Simulation summary

At the r2SCANh level, HoAg8Al7O16 (P-3m1) (remark: 4f levels left out) shows a calculated E_gap of 2.63 eV.
At the DFT-HSE06 level, triclinic Na4TeO5 (P-1, No. 2) shows a calculated E_gap of 4.14 eV.